Calculations on fluorine on the carbon site next to magnesium on the silicon site in 4H-SiC (4H polytype, charge 0, spin 1/2, on the hexagonal site of C and the quasi-cubic site of Si, about C1 symmetry, nucleus: F with 2 Si at 1.80 to 2.03 Å and 1 Mg at 2.06 Å, part of the defect, 2.62 Å from the atom with the most spin) with HSE06 (remark: this charge is never the stable one; in a test radical the isotropic part was over 25% off the all-electron value) yield an a$_{iso}$(¹⁹F) of 1279 MHz and an anisotropic hf coupling A$_{aniso}$ of ¹⁹F (A∥ = A$_{iso}$ + 2A_aniso) of 62.9 MHz.